Calculated properties

the reaction Ni(CH2CHCH2)2* → Ni(CH2CHCH2)* + CH2CHCH2* on Si-terminated NiSi2(111) precovered with 7.8 H per nm², 1.15 nm² cell by harmonic transition-state theory on r2SCAN+rVV10//rev-vdW-DF2 (remark: the same calculation in rev-vdW-DF2 missed its lab check on clean surfaces' barriers; may be too fast, as any rise to the separated fragments isn't counted) → log10 of the reaction probability per collision from the gas (300 °C, if the layer doesn't block it) 0.0
amorphous gallium zinc oxide with an atomic Ga:Zn ratio of 1:5, Zn atom (bonded to 4 O at 1.94 to 2.05 Å), undefected host, quenched structure no. 3 by LAK on r2SCAN geometries (remark: such values missed their lab check; a learned potential made the glass) → quadrupole coupling C_Q of ⁶⁷Zn -14.5 MHz